## tantalum molybdenum boride TaMoB<sub>2</sub> (Amm2)
r2SCAN results
net magnetic moment μ: 0.00 μB per atom